{"formula": "URh6Si4", "sg": "P-6m2", "xc": "r²SCAN", "calculated band gap [eV]": 0.00}
{"formula": "TiTcRuSb", "sg": "F-43m", "xc": "r²SCAN+rVV10", "remark": "the magnetic order is undecided", "largest atomic moment [μB]": 1.61, "magnetisation [T]": 0.00, "size of the spin polarisation at Fermi level [%]": 0.0}
{"formula": "chalcopyrite silver aluminum selenide", "sg": "I-42d, no. 122", "xc": "r²SCAN+rVV10", "static permittivity behind the polarons": 8.4}
{"formula": "ScRhH", "sg": "Pmma, no. 51", "xc": "r²SCAN", "phonon-limited resistivity at 300 K [μΩ cm]": 11.0}